ZrNb2Co (P21/m) by DFT-r2SCAN -> total magnetic moment per atom 0.00 Bohr magnetons per atom